Calculated properties

We ran DFT (r2SCAN) on ordered In₀.₂₅Ga₀.₇₅As₀.₅Sb₀.₅ in Amm2 and found that its volume per atom is 27 Å^3/atom.